r2SCAN+U+rVV10 run on NiPtF₂ (R3̄m) finished: site moments (Ni) = 1.71 μB, site moments (Pt) = 0.50 μB, site moments (F) = 0.12 μB